According to LDA (SIESTA, on a learned potential's structure, basis: double-ζ polarised, mesh ang: 28, transmission mesh ang: 130), a Σ19(116) grain boundary in Mo with substitutional S at the loose site has a specific resistance of 0.829 fΩ m².

According to r2SCAN (CP2K, on a learned potential's structure, mesh ang: 28, transmission mesh ang: 130), a Σ5(310) grain boundary in W with B in hole 1 has a specific resistance of 2.159 fΩ m².

At the r2SCAN (our DFT code, on a learned potential's structure) level, a Ru (10-15) grain boundary with O at interstitial site 1, substitutional C at the loose site and substitutional S at the tight site shows a specific resistance of 0.934 fΩ m².

At the LDA (SIESTA, on a learned potential's structure, single-ζ) level, a Ru (10-12) grain boundary with interstitial C at site 1 and substitutional O at the loose site shows a specific resistance of 0.946 fΩ m².

According to r2SCAN (our DFT code, on a learned potential's structure, lead ang: 30, transmission mesh ang: 180), the Mo Σ17(530) GB with S and O interstitials at sites 1 and 3, respectively has a specific resistance of 1.280 fΩ m².

According to LDA (SIESTA, unrelaxed, basis: single-ζ polarised, mesh ang: 24, reach ang: 9, transmission mesh ang: 90), the Σ9(114) interface in a bicrystal of copper has a specific resistance of 0.114 fΩ m².

At the r2SCAN (CP2K, on a learned potential's structure, mesh ang: 28, transmission mesh ang: 130) level, the Ru (10-14) grain boundary with C at interstitial site 1 shows a specific resistance of 0.665 fΩ m².

At the r2SCAN (CP2K, on a learned potential's structure, mesh ang: 28, transmission mesh ang: 130) level, a (10-11) grain boundary in Ru with O for its roomy atom shows a specific resistance of 1.039 fΩ m².